DFT results

## Ti4BN2 (Cmcm)
DFT-r2SCAN results
net magnetic moment: 0.0 μB/atom

## Ga2VO4 (P4122)
DFT-HSE06 results
net magnetic moment: 0.0 μB/atom